According to r2SCAN+U, CaFe11O16 (space group No. 1) (remark: the magnetic order is undecided) has a magnetic moment of 0.00 μB/atom.

At the r²SCAN level, CuFe2Cr3S8 (space group No. 160) shows a magnetic moment of 0.00 μB/atom.

At the r²SCAN level, ErMgRuH6 (space group F-43m) (remark: 4f moments left out) shows a magnetic moment of 0.00 μB/atom.

At the GGA-PBE level, MgBe5N4 (space group No. 10) shows a magnetic moment of 0.00 μB/atom.

According to r2SCAN+U, KFeSiO4 (space group No. 82) has a magnetic moment of 0.00 μB/atom.

At the r²SCAN level, AcCuP (space group No. 194) shows a magnetic moment of 0.16 μB/atom.

According to r²SCAN, ScFe6P4 (space group No. 187) has a magnetic moment of 0.00 μB/atom.

According to r²SCAN, Na2CrMn3As3 (space group No. 15) has a magnetic moment of 0.00 μB/atom.

According to r2SCAN+U, cobalt tetrafluoride (space group No. 88) has a magnetic moment of 0.60 μB/atom.

According to GGA-PBE, K2PtI6 (space group Fm-3m) has a magnetic moment of 0.00 μB/atom.

At the r²SCAN level, GdPt4In (space group No. 20) (remark: the magnetic order is undecided) shows a magnetic moment of 1.18 μB/atom.

According to r2SCAN+rVV10, (CH6N3)(BF4) (space group No. 160) has a magnetic moment of 0.00 μB/atom.

According to HSE, Rb2NaTlF6 (space group Fm-3m) has a magnetic moment of 0.00 μB/atom.

At the r²SCAN level, Fe3CoP2 (space group No. 26) shows a magnetic moment of 0.88 μB/atom.

According to r²SCAN, TaWRe (space group P4mm) has a magnetic moment of 0.00 μB/atom.

According to r²SCAN, Co2IrPd2 (space group No. 139) has a magnetic moment of 1.16 μB/atom.

At the r²SCAN level, Ca4In2Te5 (space group No. 166) shows a magnetic moment of 0.00 μB/atom.

At the r2SCAN+rVV10 level, strontium bromide iodide (space group No. 62) shows a magnetic moment of 0.00 μB/atom.

According to r²SCAN, HfTi4P5 (space group No. 166) has a magnetic moment of 0.00 μB/atom.

According to GGA-PBE, spinel silver molybdate has a magnetic moment of 0.00 μB/atom.

At the r2SCAN+rVV10 level, La3O2NBr2 (space group No. 156) shows a magnetic moment of 0.00 μB/atom.

At the r2SCAN+D4 level, BN2S2OF7 (space group No. 11) shows a magnetic moment of 0.00 μB/atom.

According to r²SCAN, Hf5Sn3C (space group P63/mcm) has a magnetic moment of 0.00 μB/atom.

At the r²SCAN level, Ba8PdP (space group No. 187) shows a magnetic moment of 0.03 μB/atom.

At the rev-vdW-DF2 level, Ge2H3I2Cl (space group No. 1) shows a magnetic moment of 0.00 μB/atom.

According to r²SCAN, Cs3AlBrCl5 (space group No. 216) has a magnetic moment of 0.00 μB/atom.

At the r²SCAN level, Ti3Ni2Be7 (space group No. 166) shows a magnetic moment of 0.26 μB/atom.

According to r²SCAN, KCu4AsTe (space group No. 160) has a magnetic moment of 0.00 μB/atom.

According to GGA-PBE, copper(II) hexafluorozirconate (space group No. 139) has a magnetic moment of 0.00 μB/atom.

According to r²SCAN, titanium trihydride (space group No. 194) has a magnetic moment of 0.00 μB/atom.

At the r²SCAN level, EuIrP (space group P213) shows a magnetic moment of 2.28 μB/atom.

At the GGA-PBE level, LaRh2Be2 (space group No. 139) shows a magnetic moment of 0.00 μB/atom.